Simulation summary

[PBEsol on r²SCAN+rVV10 geometries] Pca2_1 ZrO2 (111) slab in vacuum (5 cation layers), P ∥ c, 1 H2O(ads) per face and 1 H⁺ transferred (+ face → − face) per 46 Å² cell (remark: not checked against measurements): surface energy (mean of both faces, relative to the crystal and free H2O at 0 K) = 0.71 J/m², energy relative to the bulk monoclinic (P21/c) phase and free H2O at 0 K = 254.6 meV per cation, energy of the crystal that it was cut from relative to the bulk monoclinic (P21/c) phase = 52.3 meV per cation, energy change from the bare film (per cell, taking up H2O, negative if favorable) = -3.328 eV
[PBEsol on r²SCAN+rVV10 geometries] Pbcn HfO2 (111) slab in vacuum (5 cation layers), indices based on a 4.9 × 5.7 × 5.2 Å unit cell, F substituted for 2 O per 48 Å² on each face, 2 F per O removed (remark: not checked against measurements): surface energy (mean of both faces, relative to the crystal and free HF and H2O at 0 K) = -0.18 J/m², energy relative to the bulk monoclinic (P21/c) phase and free HF and H2O at 0 K = 79.5 meV per cation, energy of the crystal that it was cut from relative to the bulk monoclinic (P21/c) phase = 133.1 meV per cation, energy change from the bare film (per O replaced by 2 F, taking up HF and giving off H2O, negative if favorable) = -2.327 eV, magnitude of the difference between its faces' vacuum levels = 0.00 eV
[HSE06 on r²SCAN+rVV10 geometries] Pca2_1 Hf0.5Zr0.5O2 (010) slab in vacuum (6 cation layers), c-axis polarization, plane-by-plane Hf/Zr alternation, top and bottom each with 1 NH in place of O per 27 Å² cell (remark: not checked against measurements): surface energy (mean of both faces, relative to the crystal and free NH3 and H2O at 0 K) = 2.49 J/m², energy relative to the bulk monoclinic (P21/c) phase and free NH3 and H2O at 0 K = 755.4 meV per cation, energy of the crystal that it was cut from relative to the bulk monoclinic (P21/c) phase = 66.5 meV per cation, energy change from the bare film (per O replaced by NH, taking up NH3 and giving off H2O, negative if favorable) = 1.102 eV
[LDA on r²SCAN+rVV10 geometries] freestanding (001)-oriented film of GeO2 in the α-PbO2 structure (Pbcn, 6 cation layers thick), clean slab, indexed to a 4.3 × 5.3 × 4.8 Å bulk cell (remark: not checked against measurements): surface energy (mean of both faces) = 1.76 J/m², energy relative to the bulk rutile (P42/mnm) phase = 511.2 meV per cation, energy of the crystal that it was cut from relative to the bulk rutile (P42/mnm) phase = 91.3 meV per cation, magnitude of the difference between its faces' vacuum levels = 0.00 eV
[one-shot HSE06 on r²SCAN+rVV10 orbitals and geometries] isolated ZnO(110) slab of 5 cation planes built from the B1 (Fm-3m) phase, pristine surface (remark: not checked against measurements; unsure, as the film's gap is nearly or fully closed in r2SCAN+rVV10): surface energy (mean of both faces) = 1.68 J/m², energy relative to the bulk wurtzite (P63mc) phase = 795.4 meV per cation
[LDA on r²SCAN+rVV10 geometries] freestanding (101)-oriented rutile TiO2 (P42/mnm) film 6 cation layers thick, pristine surface (remark: not checked against measurements): surface energy (mean of both faces) = 1.36 J/m², magnitude of the difference between its faces' vacuum levels = 0.01 eV
[one-shot HSE06 on r²SCAN+rVV10 orbitals and geometries] isolated slab of 8 cation layers cleaved from bulk α-Ga2O3 (corundum, R-3c) along the (01-12) plane, indexed with a = 5.0 Å, b = 5.0 Å, c = 13.4 Å, coverage of 1 H2O per 27 Å² on each surface (remark: the same calculation in r2SCAN+rVV10 missed its lab check): surface energy (mean of both faces, relative to the crystal and free H2O at 0 K) = 0.63 J/m², energy change from the bare film (per H2O taken up, negative if favorable) = -1.265 eV
[r²SCAN+rVV10] free-standing (01-11) film of 6 cation layers cut from hexagonal (P-3m1) La2O3, Miller indices referred to a 3.9 × 3.9 × 6.1 Å cell, 2×1 surface cell, 5 H2O adsorbed per 55 Å² cell on each surface (remark: this method missed its lab check): surface energy (mean of both faces, relative to the crystal and free H2O at 0 K) = -0.80 J/m², energy change from the bare film (per H2O taken up, negative if favorable) = -1.182 eV